Computed values

Task: estimate the r2SCAN+rVV10 result for Nb$_3$TeI$_7$ (P3m1, no. 156).
Answer: mean Bader basin volume (Nb) 15.8 Å³, mean Bader basin volume (Te) 34.5 Å³ and mean Bader basin volume (I) 38.9 Å³